Computed values

- beta-silicon nitride: DFT-LDA computed band-gap energy 4.21 eV [observed: Si3N4 (amorphous): band gap = 5.0 eV (298 K)]
- AlGa3N4 in Pmm2: HSE06@PBE computed band-gap energy 3.58 eV [observed: Al0.25Ga0.75N (alloy): optical gap = 4.2 eV (film, nanostructure, 10 K, approximate absorption edge, waveguide layer in GaN quantum dot heterostructure, photoluminescence excitation)]